Calculated properties

## LaRu4Sb12 in Im-3, dilute Cu solute
r²SCAN results
remark: it replaces Ru
enthalpy of dissolution per solute atom at saturation: -0.38 eV
relaxation volume ΔV<sub>rel</sub>: 1.7 Å³ per solute atom

## C14 Laves phase Mg<sub>2</sub>Cu<sub>3</sub>Si, single iridium impurity atom
r²SCAN results
remark: it replaces Cu
enthalpy of dissolution per solute atom at saturation: 0.32 eV
relaxation volume ΔV<sub>rel</sub>: 3.3 Å³ per solute atom

## rock-salt TaC, single tungsten impurity atom
r²SCAN results
remark: it replaces Ta
enthalpy of dissolution per solute atom at saturation: 0.81 eV
relaxation volume ΔV<sub>rel</sub>: -1.6 Å³ per solute atom

## monoclinic CaGa<sub>4</sub> in #12, single copper impurity atom
r²SCAN results
remark: it replaces Ga
enthalpy of dissolution per solute atom at saturation: -0.05 eV
relaxation volume ΔV<sub>rel</sub>: -7.5 Å³ per solute atom